Relaxed structures from a DFT study of Pt at the coincidence interface of Cu(111) with Ta-terminated trigonal Ta2N(0001)

They can include metastable forms and reference structures, such as a clean host or a free molecule. Learned potentials proposed many of the starting structures, and made any amorphous part.

A periodic cell (Cu90N18PtTa36), relaxed in r2SCAN with the first 31 atoms held:
145
Lattice="8.849 2.1896 0 -6.3207 6.5687 0 0 0 24.4581" pbc="T T T"
N 0.414 4.614 19.546
N 3.371 5.349 19.546
N 1.256 7.543 19.546
N -0.437 1.718 19.59
N 2.528 2.434 19.555
N 5.494 3.158 19.59
N -2.545 3.871 19.59
N -4.647 6.081 19.555
N -1.689 6.802 19.555
Ta 1.271 1.219 20.847
Ta 4.208 1.929 20.847
Ta -2.966 5.6 20.847
Ta 7.206 2.64 20.903
Ta -0.844 3.46 20.903
Ta 2.095 4.14 20.853
Ta 4.999 4.837 20.903
Ta 0.005 6.324 20.853
Ta 2.941 7.042 20.853
Cu 0.53 4.938 23.033
Cu 3.032 5.288 23.033
Cu -3.376 7.295 23.031
Cu 1.479 7.28 23.033
Cu 0.284 0.52 23.115
Cu 1.645 2.766 23.072
Cu 4.096 3.133 23.115
Cu -1.868 5.094 23.115
Cu -4.493 5.151 23.072
Cu -0.961 7.4 23.072
Cu -0.794 2.678 23.284
Cu 6.504 2.988 23.284
Cu 5.651 5.271 23.284
Cu 2.955 2.18 0.716
Cu 1.734 4.362 0.679
Cu 0.377 6.525 0.678
Cu -4.642 6.579 0.716
Cu -2.125 6.558 0.715
Cu 2.928 6.62 0.678
Cu 0.461 2.136 0.806
Cu 5.405 2.172 0.805
Cu 7.937 2.175 0.757
Cu -0.807 4.326 0.757
Cu -3.357 4.44 0.806
Cu 4.228 4.437 0.757
Cu 6.735 4.376 0.881
Cu -0.84 1.445 2.844
Cu 4.195 1.44 2.822
Cu 1.694 1.451 2.823
Cu 0.429 3.649 2.809
Cu 2.945 3.642 2.793
Cu 5.456 3.635 2.844
Cu -2.116 3.659 2.845
Cu -0.852 5.83 2.792
Cu 1.678 5.832 2.764
Cu 4.193 5.845 2.809
Cu -3.385 5.851 2.823
Cu 0.409 8.005 2.809
Cu 2.94 8.025 2.791
Cu 0.41 0.715 4.873
Cu -0.855 2.915 4.874
Cu 1.671 2.918 4.871
Cu 4.2 2.911 4.878
Cu 6.737 2.905 4.877
Cu -4.65 5.092 4.869
Cu -2.114 5.103 4.873
Cu 0.415 5.106 4.876
Cu 2.933 5.097 4.876
Cu 5.462 5.094 4.875
Cu -3.382 7.291 4.877
Cu -0.844 7.288 4.872
Cu 1.681 7.28 4.872
Cu 0.389 2.181 6.917
Cu 2.94 2.197 6.908
Cu 5.48 2.185 6.927
Cu 7.977 2.169 6.943
Cu -3.382 4.343 6.916
Cu -0.85 4.352 6.941
Cu 6.728 4.362 6.935
Cu -4.663 6.55 6.902
Cu -2.109 6.545 6.906
Cu 1.675 4.37 6.968
Cu 4.207 4.379 6.952
Cu 0.411 6.553 6.967
Cu 2.936 6.554 6.966
Cu 4.228 1.433 8.898
Cu 1.665 1.48 8.889
Cu -3.415 5.789 8.886
Cu -0.879 1.452 9.007
Cu -2.137 3.602 9.007
Cu 0.439 3.589 9.037
Cu 5.488 3.633 9.021
Cu 3.013 3.665 9.02
Cu -0.877 5.747 9
Cu 2.872 8.065 9.007
Cu 1.679 5.832 9.06
Cu 4.205 5.866 9.065
Cu 0.361 7.994 9.066
Cu -3.4 7.254 10.76
Cu 0.491 1.025 11.068
Cu 4.443 2.666 11.089
Cu -0.98 2.924 11.139
Cu 2.046 2.918 11.119
Cu -2.458 4.979 11.079
Cu -4.872 5.34 11.101
Cu -1.014 7.008 11.097
Cu 6.839 2.893 11.167
Cu 5.379 4.972 11.168
Cu 3.03 5.202 11.191
Cu 1.553 7.33 11.194
Pt 0.438 4.956 11.251
Ta 2.931 0.749 13.254
Ta 5.91 1.487 13.356
Ta 0.792 2.931 13.353
Ta 3.751 3.675 13.353
Ta 6.722 4.379 13.391
Ta -1.263 5.139 13.357
Ta 1.698 5.851 13.407
Ta 4.632 6.543 13.355
Ta 2.513 8.727 13.35
N 2.509 2.424 14.636
N -4.63 6.096 14.636
N -1.715 6.83 14.639
N -0.43 1.693 14.655
N 5.449 3.169 14.658
N -2.532 3.909 14.66
N 0.409 4.625 14.667
N 3.372 5.36 14.693
N 1.252 7.551 14.685
Ta 1.255 1.222 15.923
Ta 4.199 1.952 15.921
Ta 7.152 2.686 15.942
Ta -0.856 3.413 15.94
Ta 2.095 4.137 15.94
Ta 5.049 4.875 15.944
Ta -2.961 5.609 15.927
Ta -0.015 6.335 15.939
Ta 2.944 7.068 15.947
Ta 5.891 1.459 18.288
Ta 8.844 2.19 18.291
Ta 0.835 2.909 18.289
Ta 3.792 3.639 18.29
Ta 6.737 4.373 18.313
Ta -1.277 5.1 18.292
Ta 1.679 5.834 18.282
Ta 4.634 6.561 18.292
Ta -3.377 7.293 18.281

A periodic cell (Cu90N18PtTa36), relaxed in r2SCAN with the first 31 atoms held:
145
Lattice="8.849 2.1896 0 -6.3207 6.5687 0 0 0 24.4581" pbc="T T T"
N 0.414 4.614 19.546
N 3.371 5.349 19.546
N 1.256 7.543 19.546
N -0.437 1.718 19.59
N 2.528 2.434 19.555
N 5.494 3.158 19.59
N -2.545 3.871 19.59
N -4.647 6.081 19.555
N -1.689 6.802 19.555
Ta 1.271 1.219 20.847
Ta 4.208 1.929 20.847
Ta -2.966 5.6 20.847
Ta 7.206 2.64 20.903
Ta -0.844 3.46 20.903
Ta 2.095 4.14 20.853
Ta 4.999 4.837 20.903
Ta 0.005 6.324 20.853
Ta 2.941 7.042 20.853
Cu 0.53 4.938 23.033
Cu 3.032 5.288 23.033
Cu -3.376 7.295 23.031
Cu 1.479 7.28 23.033
Cu 0.284 0.52 23.115
Cu 1.645 2.766 23.072
Cu 4.096 3.133 23.115
Cu -1.868 5.094 23.115
Cu -4.493 5.151 23.072
Cu -0.961 7.4 23.072
Cu -0.794 2.678 23.284
Cu 6.504 2.988 23.284
Cu 5.651 5.271 23.284
Cu 2.964 2.186 0.717
Cu 1.742 4.369 0.679
Cu 0.385 6.532 0.68
Cu -4.635 6.586 0.717
Cu -2.117 6.565 0.716
Cu 2.936 6.627 0.679
Cu 0.469 2.144 0.805
Cu 5.414 2.178 0.807
Cu 7.944 2.183 0.759
Cu -0.798 4.334 0.755
Cu -3.348 4.448 0.804
Cu 4.237 4.444 0.757
Cu -2.106 2.194 0.881
Cu -0.825 1.46 2.846
Cu 1.708 1.464 2.823
Cu 4.209 1.451 2.825
Cu 5.471 3.648 2.843
Cu -2.098 3.673 2.842
Cu 0.445 3.662 2.81
Cu 2.959 3.656 2.792
Cu -0.838 5.843 2.792
Cu 1.693 5.846 2.766
Cu -3.372 5.862 2.824
Cu 4.209 5.859 2.809
Cu 0.424 8.017 2.812
Cu 2.953 8.038 2.794
Cu 0.431 0.733 4.875
Cu 2.957 0.738 4.877
Cu -0.83 2.934 4.878
Cu 1.692 2.936 4.873
Cu 4.221 2.927 4.873
Cu 6.758 2.924 4.876
Cu -4.632 5.111 4.875
Cu -2.092 5.122 4.873
Cu 0.436 5.127 4.875
Cu 2.954 5.117 4.872
Cu 5.489 5.114 4.868
Cu -0.824 7.305 4.875
Cu 1.7 7.3 4.882
Cu -2.089 2.197 6.934
Cu 0.421 2.205 6.926
Cu 2.967 2.215 6.905
Cu 5.509 2.21 6.923
Cu -3.354 4.368 6.911
Cu -0.82 4.377 6.946
Cu 4.244 4.407 6.929
Cu -4.643 6.578 6.913
Cu -2.085 6.569 6.907
Cu 8.002 2.197 6.952
Cu 1.699 4.398 6.96
Cu 0.435 6.576 6.981
Cu 2.959 6.576 6.975
Cu 1.706 1.512 8.913
Cu 4.271 1.462 8.895
Cu -3.389 5.813 8.88
Cu -0.837 1.494 9.014
Cu -2.1 3.627 9.005
Cu 3.061 3.719 8.961
Cu 5.527 3.659 9.014
Cu -0.854 5.764 9.012
Cu 2.893 8.088 9.013
Cu 0.475 3.639 9.055
Cu 1.694 5.855 9.084
Cu 4.242 5.899 9.06
Cu 0.388 8.019 9.083
Cu -3.305 7.247 10.762
Cu 0.506 1.018 11.072
Cu 4.603 2.628 11.107
Cu -2.442 4.987 11.077
Cu -4.842 5.386 11.109
Cu -0.926 6.927 11.131
Cu 6.935 2.939 11.174
Cu -0.896 3.035 11.154
Pt 2.101 2.986 11.191
Cu 0.471 5.008 11.185
Cu 5.42 4.984 11.151
Cu 3.052 5.328 11.198
Cu 1.562 7.33 11.195
Ta 2.919 0.729 13.26
Ta 3.76 3.682 13.34
Ta 5.91 1.484 13.363
Ta 0.77 2.927 13.367
Ta 6.717 4.387 13.384
Ta -1.254 5.125 13.354
Ta 1.668 5.843 13.391
Ta 4.624 6.538 13.352
Ta 2.501 8.718 13.36
N 2.51 2.421 14.619
N -4.634 6.088 14.637
N -1.718 6.828 14.63
N -0.445 1.684 14.666
N 5.449 3.168 14.658
N -2.537 3.907 14.66
N 0.404 4.619 14.685
N 3.358 5.355 14.683
N 1.246 7.542 14.685
Ta 1.252 1.218 15.922
Ta 4.194 1.948 15.919
Ta 7.145 2.682 15.945
Ta -0.862 3.409 15.948
Ta 2.092 4.133 15.938
Ta 5.043 4.869 15.943
Ta -2.963 5.605 15.922
Ta -0.021 6.332 15.937
Ta 2.939 7.062 15.94
Ta 5.89 1.457 18.289
Ta 8.844 2.189 18.29
Ta 0.833 2.909 18.289
Ta 3.791 3.64 18.291
Ta 6.735 4.372 18.315
Ta -1.277 5.099 18.291
Ta 1.679 5.833 18.28
Ta 4.634 6.562 18.288
Ta -3.377 7.291 18.282

A periodic cell (Cu90N18PtTa36), relaxed in r2SCAN with the first 31 atoms held:
145
Lattice="8.849 2.1896 0 -6.3207 6.5687 0 0 0 24.4581" pbc="T T T"
N 0.414 4.614 19.546
N 3.371 5.349 19.546
N 1.256 7.543 19.546
N -0.437 1.718 19.59
N 2.528 2.434 19.555
N 5.494 3.158 19.59
N -2.545 3.871 19.59
N -4.647 6.081 19.555
N -1.689 6.802 19.555
Ta 1.271 1.219 20.847
Ta 4.208 1.929 20.847
Ta -2.966 5.6 20.847
Ta 7.206 2.64 20.903
Ta -0.844 3.46 20.903
Ta 2.095 4.14 20.853
Ta 4.999 4.837 20.903
Ta 0.005 6.324 20.853
Ta 2.941 7.042 20.853
Cu 0.53 4.938 23.033
Cu 3.032 5.288 23.033
Cu -3.376 7.295 23.031
Cu 1.479 7.28 23.033
Cu 0.284 0.52 23.115
Cu 1.645 2.766 23.072
Cu 4.096 3.133 23.115
Cu -1.868 5.094 23.115
Cu -4.493 5.151 23.072
Cu -0.961 7.4 23.072
Cu -0.794 2.678 23.284
Cu 6.504 2.988 23.284
Cu 5.651 5.271 23.284
Cu 2.952 2.182 0.716
Cu 1.73 4.364 0.679
Cu 0.373 6.527 0.678
Cu -4.645 6.581 0.716
Cu -2.129 6.56 0.714
Cu 2.924 6.622 0.679
Cu 0.458 2.139 0.806
Cu 5.402 2.174 0.804
Cu 7.934 2.177 0.757
Cu -0.81 4.329 0.757
Cu -3.361 4.442 0.805
Cu 4.225 4.439 0.756
Cu 6.732 4.378 0.879
Cu 4.188 1.445 2.82
Cu -0.845 1.45 2.843
Cu 1.689 1.456 2.821
Cu 2.938 3.648 2.791
Cu 5.45 3.641 2.841
Cu -2.122 3.664 2.844
Cu 0.423 3.652 2.811
Cu -0.86 5.835 2.791
Cu 1.67 5.836 2.765
Cu 4.186 5.849 2.809
Cu -3.392 5.854 2.823
Cu 0.403 8.009 2.809
Cu 2.934 8.029 2.792
Cu 0.404 0.721 4.869
Cu 2.931 0.726 4.875
Cu -0.864 2.921 4.876
Cu 1.664 2.923 4.871
Cu 4.192 2.918 4.87
Cu 6.729 2.913 4.874
Cu -4.66 5.097 4.873
Cu -2.123 5.106 4.875
Cu 0.403 5.11 4.875
Cu 2.922 5.104 4.876
Cu 5.454 5.101 4.876
Cu -0.855 7.293 4.87
Cu 1.67 7.287 4.872
Cu 0.379 2.193 6.914
Cu 2.936 2.201 6.9
Cu 5.47 2.196 6.917
Cu 7.97 2.184 6.939
Cu -3.395 4.353 6.923
Cu 4.198 4.388 6.947
Cu 6.716 4.374 6.94
Cu -2.12 6.546 6.905
Cu -4.675 6.561 6.903
Cu -0.862 4.359 6.952
Cu 1.66 4.376 6.963
Cu 0.398 6.556 6.963
Cu 2.919 6.563 6.969
Cu 4.225 1.427 8.886
Cu 1.651 1.505 8.881
Cu -3.437 5.808 8.896
Cu -0.875 1.488 9.005
Cu -2.155 3.624 9.027
Cu 5.47 3.648 9.02
Cu 2.99 3.672 8.993
Cu -0.891 5.753 9.02
Cu 0.363 7.987 9.027
Cu 2.865 8.082 9.006
Cu 0.422 3.628 9.057
Cu 1.657 5.827 9.071
Cu 4.182 5.88 9.06
Cu 2.89 0.736 10.758
Cu 4.297 2.706 11.038
Cu 0.498 1.063 11.085
Cu 1.926 3.012 11.084
Cu -2.449 5.056 11.089
Cu -4.87 5.347 11.102
Cu -0.996 7.023 11.101
Pt 6.783 2.908 11.227
Cu -0.909 3.075 11.168
Cu 0.436 5.024 11.192
Cu 5.36 5.067 11.171
Cu 2.988 5.199 11.186
Cu 1.57 7.246 11.172
Ta 2.935 0.734 13.253
Ta 3.753 3.677 13.344
Ta -2.106 2.216 13.403
Ta 0.805 2.937 13.366
Ta -1.238 5.129 13.351
Ta 1.681 5.829 13.402
Ta 4.628 6.538 13.36
Ta -0.406 8.027 13.378
Ta 2.528 8.703 13.359
N -0.421 1.689 14.649
N 2.52 2.416 14.632
N 5.448 3.17 14.64
N -4.621 6.092 14.637
N -1.719 6.821 14.643
N -2.53 3.923 14.666
N 0.412 4.622 14.69
N 3.368 5.354 14.687
N 1.252 7.537 14.684
Ta 1.254 1.219 15.917
Ta 4.201 1.952 15.919
Ta 7.151 2.685 15.929
Ta -0.853 3.409 15.943
Ta 2.101 4.131 15.939
Ta 5.049 4.869 15.941
Ta -2.961 5.608 15.924
Ta -0.012 6.332 15.943
Ta 2.942 7.065 15.937
Ta 5.892 1.46 18.287
Ta 8.845 2.19 18.287
Ta 0.835 2.91 18.288
Ta 3.79 3.641 18.292
Ta 6.737 4.373 18.311
Ta -1.275 5.1 18.293
Ta 1.679 5.834 18.28
Ta 4.634 6.562 18.289
Ta -3.377 7.294 18.282

A periodic cell (Cu90N18PtTa36), relaxed in r2SCAN with the first 31 atoms held:
145
Lattice="8.849 2.1896 0 -6.3207 6.5687 0 0 0 24.4581" pbc="T T T"
N 0.414 4.614 19.546
N 3.371 5.349 19.546
N 1.256 7.543 19.546
N -0.437 1.718 19.59
N 2.528 2.434 19.555
N 5.494 3.158 19.59
N -2.545 3.871 19.59
N -4.647 6.081 19.555
N -1.689 6.802 19.555
Ta 1.271 1.219 20.847
Ta 4.208 1.929 20.847
Ta -2.966 5.6 20.847
Ta 7.206 2.64 20.903
Ta -0.844 3.46 20.903
Ta 2.095 4.14 20.853
Ta 4.999 4.837 20.903
Ta 0.005 6.324 20.853
Ta 2.941 7.042 20.853
Cu 0.53 4.938 23.033
Cu 3.032 5.288 23.033
Cu -3.376 7.295 23.031
Cu 1.479 7.28 23.033
Cu 0.284 0.52 23.115
Cu 1.645 2.766 23.072
Cu 4.096 3.133 23.115
Cu -1.868 5.094 23.115
Cu -4.493 5.151 23.072
Cu -0.961 7.4 23.072
Cu -0.794 2.678 23.284
Cu 6.504 2.988 23.284
Cu 5.651 5.271 23.284
Cu 2.966 2.183 0.717
Cu 1.744 4.364 0.678
Cu 0.386 6.527 0.681
Cu -4.633 6.582 0.716
Cu -2.114 6.561 0.717
Cu 2.939 6.622 0.68
Cu 0.47 2.14 0.805
Cu 5.417 2.173 0.808
Cu 7.947 2.178 0.759
Cu -0.797 4.33 0.756
Cu -3.346 4.443 0.806
Cu 4.239 4.439 0.758
Cu -2.103 2.189 0.88
Cu 4.213 1.446 2.824
Cu -0.821 1.452 2.845
Cu 1.711 1.458 2.823
Cu 2.964 3.65 2.794
Cu 5.475 3.64 2.844
Cu -2.096 3.664 2.843
Cu 0.448 3.656 2.81
Cu -0.834 5.835 2.796
Cu 1.698 5.838 2.766
Cu -3.368 5.855 2.823
Cu 4.213 5.851 2.813
Cu 0.43 8.009 2.813
Cu 2.959 8.03 2.795
Cu 0.437 0.724 4.876
Cu -0.825 2.924 4.876
Cu 1.699 2.929 4.872
Cu 4.228 2.92 4.875
Cu 6.765 2.914 4.878
Cu -4.625 5.1 4.876
Cu -2.088 5.108 4.873
Cu 0.445 5.117 4.878
Cu 2.96 5.108 4.882
Cu 5.491 5.101 4.875
Cu -3.357 7.297 4.874
Cu -0.818 7.296 4.875
Cu 1.707 7.289 4.88
Cu -2.081 2.189 6.938
Cu 0.432 2.197 6.92
Cu 2.977 2.204 6.903
Cu 5.519 2.201 6.923
Cu -3.349 4.352 6.918
Cu -0.808 4.366 6.938
Cu 4.244 4.392 6.95
Cu -2.077 6.55 6.901
Cu -4.632 6.565 6.907
Cu 8.012 2.188 6.953
Cu 1.714 4.383 6.978
Cu 0.446 6.567 6.976
Cu 2.967 6.569 6.981
Cu 4.285 1.429 8.875
Cu 1.714 1.5 8.896
Cu -3.389 5.806 8.887
Cu -0.81 1.492 9.014
Cu -2.083 3.634 9.006
Cu 3.065 3.673 9.018
Cu 5.556 3.664 9.009
Cu -0.831 5.751 9
Cu 2.905 8.088 9.023
Cu 0.49 3.621 9.06
Cu 1.712 5.833 9.089
Cu 4.239 5.887 9.066
Cu 0.411 8.009 9.079
Cu -3.317 7.287 10.758
Cu 0.589 1.084 11.103
Cu 2.015 3.007 11.112
Cu -2.428 5.021 11.075
Cu 5.465 5.065 11.141
Cu -4.83 5.392 11.111
Cu -0.884 6.879 11.122
Pt 4.569 2.675 11.177
Cu 7.05 2.932 11.174
Cu -0.871 3.044 11.165
Cu 0.522 4.963 11.192
Cu 3.064 5.236 11.201
Cu 1.598 7.281 11.19
Ta -1.246 5.11 13.348
Ta -3.42 7.275 13.261
Ta 0.784 2.929 13.369
Ta 3.715 3.679 13.366
Ta 6.709 4.374 13.379
Ta 1.667 5.834 13.396
Ta 4.62 6.53 13.355
Ta -0.409 8.03 13.355
Ta 2.502 8.722 13.351
N 2.506 2.413 14.635
N 5.441 3.164 14.642
N -4.642 6.078 14.637
N -1.716 6.82 14.625
N -0.445 1.686 14.652
N -2.537 3.902 14.654
N 0.402 4.62 14.689
N 3.352 5.366 14.699
N 1.246 7.54 14.684
Ta 1.249 1.217 15.917
Ta 4.193 1.947 15.915
Ta 7.143 2.68 15.938
Ta -0.864 3.404 15.939
Ta 2.086 4.133 15.948
Ta 5.043 4.868 15.942
Ta -2.963 5.605 15.915
Ta -0.025 6.33 15.94
Ta 2.936 7.066 15.944
Ta 5.891 1.459 18.29
Ta 8.843 2.191 18.29
Ta 0.833 2.908 18.288
Ta 3.791 3.64 18.291
Ta 6.737 4.374 18.313
Ta -1.277 5.1 18.289
Ta 1.678 5.833 18.284
Ta 4.635 6.562 18.288
Ta -3.378 7.292 18.277

A periodic cell (Cu90N18PtTa36), relaxed in r2SCAN with the first 31 atoms held:
145
Lattice="8.849 2.1896 0 -6.3207 6.5687 0 0 0 24.4581" pbc="T T T"
N 0.414 4.614 19.546
N 3.371 5.349 19.546
N 1.256 7.543 19.546
N -0.437 1.718 19.59
N 2.528 2.434 19.555
N 5.494 3.158 19.59
N -2.545 3.871 19.59
N -4.647 6.081 19.555
N -1.689 6.802 19.555
Ta 1.271 1.219 20.847
Ta 4.208 1.929 20.847
Ta -2.966 5.6 20.847
Ta 7.206 2.64 20.903
Ta -0.844 3.46 20.903
Ta 2.095 4.14 20.853
Ta 4.999 4.837 20.903
Ta 0.005 6.324 20.853
Ta 2.941 7.042 20.853
Cu 0.53 4.938 23.033
Cu 3.032 5.288 23.033
Cu -3.376 7.295 23.031
Cu 1.479 7.28 23.033
Cu 0.284 0.52 23.115
Cu 1.645 2.766 23.072
Cu 4.096 3.133 23.115
Cu -1.868 5.094 23.115
Cu -4.493 5.151 23.072
Cu -0.961 7.4 23.072
Cu -0.794 2.678 23.284
Cu 6.504 2.988 23.284
Cu 5.651 5.271 23.284
Cu 2.955 2.182 0.716
Cu 1.735 4.364 0.678
Cu 0.377 6.527 0.678
Cu -4.64 6.581 0.716
Cu -2.124 6.561 0.715
Cu 2.929 6.622 0.678
Cu 0.461 2.137 0.806
Cu 5.406 2.175 0.805
Cu 7.938 2.178 0.757
Cu -0.807 4.328 0.757
Cu -3.355 4.442 0.805
Cu 4.23 4.439 0.757
Cu 6.737 4.378 0.882
Cu 4.195 1.447 2.822
Cu -0.838 1.45 2.849
Cu 1.694 1.454 2.823
Cu 2.945 3.647 2.791
Cu 5.457 3.641 2.847
Cu -2.113 3.663 2.848
Cu 0.43 3.652 2.809
Cu -0.851 5.836 2.791
Cu 1.68 5.837 2.762
Cu 4.196 5.849 2.808
Cu -3.381 5.854 2.823
Cu 0.41 8.01 2.809
Cu 2.942 8.029 2.79
Cu 0.412 0.718 4.876
Cu 2.941 0.727 4.873
Cu -0.851 2.921 4.882
Cu 1.672 2.92 4.871
Cu 4.199 2.921 4.877
Cu 6.739 2.913 4.881
Cu -4.644 5.099 4.87
Cu -2.108 5.108 4.877
Cu 0.415 5.111 4.87
Cu 2.936 5.105 4.869
Cu 5.466 5.101 4.881
Cu -0.846 7.297 4.87
Cu 1.681 7.29 4.868
Cu 0.391 2.185 6.926
Cu 2.948 2.197 6.907
Cu 5.479 2.202 6.927
Cu -3.372 4.355 6.926
Cu 1.678 4.356 6.944
Cu 6.732 4.373 6.946
Cu -4.66 6.564 6.906
Cu -2.11 6.55 6.906
Cu 0.392 6.572 6.944
Cu 2.955 6.576 6.944
Cu 7.976 2.186 6.953
Cu -0.844 4.356 6.953
Cu 4.215 4.391 6.953
Cu 4.242 1.432 8.9
Cu 1.675 1.5 8.901
Cu -3.422 5.811 8.9
Cu -0.869 1.486 9.03
Cu -2.138 3.614 9.029
Cu 3.047 3.635 9.025
Cu 5.501 3.642 9.03
Cu -0.919 5.742 9.027
Cu 2.89 8.124 9.025
Cu 0.431 3.585 9.09
Pt 1.673 5.835 9.075
Cu 4.242 5.882 9.089
Cu 0.348 8.037 9.091
Cu -3.379 7.294 10.767
Cu 0.513 1.131 11.106
Cu 4.499 2.628 11.106
Cu 2.074 2.995 11.149
Cu -2.518 4.991 11.104
Cu -4.914 5.414 11.146
Cu -0.983 6.912 11.147
Cu 6.894 2.93 11.182
Cu -0.947 3.053 11.181
Cu 0.481 4.957 11.231
Cu 5.391 4.958 11.179
Cu 3.028 5.245 11.231
Cu 1.51 7.311 11.231
Ta 2.934 0.733 13.256
Ta 5.91 1.484 13.364
Ta 0.796 2.935 13.362
Ta 3.754 3.674 13.352
Ta 6.727 4.383 13.396
Ta -1.248 5.12 13.352
Ta 1.672 5.841 13.405
Ta 4.627 6.537 13.361
Ta 2.506 8.729 13.355
N 2.514 2.418 14.632
N -4.632 6.092 14.632
N -1.713 6.826 14.632
N -0.43 1.692 14.658
N 5.45 3.17 14.659
N -2.531 3.909 14.659
N 0.407 4.623 14.684
N 3.362 5.357 14.685
N 1.249 7.547 14.684
Ta 1.255 1.22 15.92
Ta 4.197 1.951 15.92
Ta 7.15 2.684 15.942
Ta -0.857 3.411 15.941
Ta 2.096 4.135 15.939
Ta 5.046 4.872 15.941
Ta -2.961 5.607 15.92
Ta -0.017 6.334 15.939
Ta 2.942 7.066 15.94
Ta 5.891 1.459 18.288
Ta 8.844 2.19 18.29
Ta 0.834 2.909 18.288
Ta 3.791 3.64 18.291
Ta 6.736 4.373 18.312
Ta -1.276 5.1 18.291
Ta 1.679 5.834 18.28
Ta 4.634 6.562 18.288
Ta -3.376 7.293 18.281

A periodic cell (Cu90N18PtTa36), relaxed in r2SCAN with the first 31 atoms held:
145
Lattice="8.849 2.1896 0 -6.3207 6.5687 0 0 0 24.4581" pbc="T T T"
N 0.414 4.614 19.546
N 3.371 5.349 19.546
N 1.256 7.543 19.546
N -0.437 1.718 19.59
N 2.528 2.434 19.555
N 5.494 3.158 19.59
N -2.545 3.871 19.59
N -4.647 6.081 19.555
N -1.689 6.802 19.555
Ta 1.271 1.219 20.847
Ta 4.208 1.929 20.847
Ta -2.966 5.6 20.847
Ta 7.206 2.64 20.903
Ta -0.844 3.46 20.903
Ta 2.095 4.14 20.853
Ta 4.999 4.837 20.903
Ta 0.005 6.324 20.853
Ta 2.941 7.042 20.853
Cu 0.53 4.938 23.033
Cu 3.032 5.288 23.033
Cu -3.376 7.295 23.031
Cu 1.479 7.28 23.033
Cu 0.284 0.52 23.115
Cu 1.645 2.766 23.072
Cu 4.096 3.133 23.115
Cu -1.868 5.094 23.115
Cu -4.493 5.151 23.072
Cu -0.961 7.4 23.072
Cu -0.794 2.678 23.284
Cu 6.504 2.988 23.284
Cu 5.651 5.271 23.284
Cu 2.96 2.171 0.716
Cu 1.737 4.353 0.677
Cu 0.379 6.517 0.68
Cu -4.64 6.57 0.717
Cu -2.122 6.55 0.716
Cu 2.932 6.611 0.68
Cu 0.464 2.127 0.803
Cu 5.41 2.163 0.807
Cu 7.939 2.166 0.756
Cu -0.804 4.319 0.757
Cu -3.355 4.433 0.808
Cu 4.232 4.429 0.756
Cu 6.738 4.368 0.881
Cu -0.834 1.431 2.841
Cu 1.7 1.437 2.819
Cu 4.202 1.426 2.825
Cu -2.109 3.647 2.845
Cu 0.435 3.635 2.809
Cu 2.952 3.629 2.791
Cu 5.463 3.622 2.846
Cu -3.379 5.837 2.825
Cu -0.847 5.817 2.795
Cu 1.684 5.816 2.764
Cu 4.2 5.829 2.812
Cu 0.416 7.99 2.813
Cu 2.944 8.009 2.792
Cu 0.417 0.692 4.867
Cu -0.847 2.895 4.873
Cu 1.681 2.899 4.867
Cu 4.209 2.893 4.879
Cu 6.746 2.886 4.878
Cu -4.643 5.069 4.867
Cu -2.107 5.084 4.879
Cu 0.422 5.089 4.875
Cu 2.943 5.078 4.876
Cu 5.475 5.075 4.879
Cu -3.376 7.273 4.876
Cu -0.837 7.268 4.879
Cu 1.687 7.257 4.877
Cu 0.403 2.14 6.897
Cu 7.982 2.143 6.945
Cu 2.956 2.174 6.908
Cu 5.489 2.166 6.931
Cu -3.376 4.321 6.924
Cu -0.848 4.336 6.938
Cu 6.738 4.34 6.941
Cu -4.657 6.515 6.894
Cu -2.108 6.526 6.911
Cu 1.7 4.361 6.95
Cu 4.223 4.359 6.956
Cu 0.415 6.535 6.981
Cu 2.943 6.53 6.974
Cu 1.7 1.397 8.882
Cu 4.25 1.404 8.904
Cu -3.422 5.77 8.902
Cu -0.891 1.401 9.02
Cu -2.163 3.586 9.032
Cu 3.061 3.64 9.033
Cu 5.496 3.609 9.03
Cu -0.896 5.745 9.023
Cu 2.864 8.038 9.014
Pt 0.459 3.563 9.092
Cu 1.688 5.834 9.1
Cu 4.208 5.855 9.086
Cu 0.36 7.976 9.091
Cu -3.366 7.266 10.773
Cu 0.52 1.134 11.095
Cu 4.515 2.604 11.117
Cu -2.526 4.97 11.117
Cu -4.921 5.407 11.132
Cu -0.972 6.891 11.147
Cu 6.905 2.914 11.189
Cu -0.971 3.044 11.212
Cu 2.106 2.979 11.161
Cu 5.369 4.934 11.178
Cu 3.015 5.251 11.215
Cu 1.514 7.294 11.208
Cu 0.498 4.949 11.252
Ta 2.934 0.738 13.259
Ta 2.509 8.733 13.347
Ta 5.912 1.484 13.362
Ta 0.798 2.94 13.361
Ta 3.749 3.676 13.351
Ta 6.721 4.385 13.402
Ta -1.247 5.127 13.36
Ta 1.671 5.849 13.412
Ta 4.622 6.539 13.356
N 2.512 2.422 14.634
N -4.634 6.094 14.632
N -1.713 6.829 14.636
N -0.429 1.694 14.655
N 5.446 3.168 14.659
N -2.534 3.913 14.658
N 0.408 4.625 14.689
N 3.362 5.36 14.686
N 1.249 7.554 14.687
Ta 1.253 1.222 15.92
Ta 4.197 1.952 15.921
Ta 7.15 2.686 15.942
Ta -0.857 3.412 15.941
Ta 2.096 4.138 15.941
Ta 5.046 4.874 15.941
Ta -2.962 5.608 15.92
Ta -0.018 6.336 15.942
Ta 2.942 7.068 15.941
Ta 5.891 1.46 18.289
Ta 8.844 2.191 18.291
Ta 0.834 2.91 18.288
Ta 3.791 3.64 18.29
Ta 6.736 4.374 18.312
Ta -1.276 5.101 18.289
Ta 1.679 5.834 18.281
Ta 4.634 6.563 18.289
Ta -3.377 7.293 18.281
